Computed values

* hexagonal CuCaP(11-20) surface (space group P63/mmc, no. 194), film thickness 4.0 Å: PBE (remark: doubtful: it includes the strain energy of another functional's geometry) γ_surf 1.06 J/m^2